## TiW2NbSe8 (P-6m2)
r²SCAN+rVV10 results
average DOS within approximately ±0.4 eV of the Fermi level: 0.327 states/eV per atom

## orthorhombic Rh2Ge (Pnma), (100) face, 5.4 Å thick layer
HISS results
average DOS within approximately ±0.2 eV of the Fermi level: 0.431 states/eV per atom

## La2MoO6 (I41/acd), W substituting for Mo, 1 in 4
r²SCAN results
a: 5.798 angstrom
cell length c: 32.16 angstrom
mean dopant–neighbour distance over the 4 closest atoms: 1.791 angstrom
lattice volume change on a per-atom basis: 0.047 %

## tetragonal LaCu2P2 (I4/mmm), (100) face, 7.7 Å thick layer
LDA results
remark: doubtful: it includes the strain energy of another functional's geometry
surface energy γ: 1.32 J m-2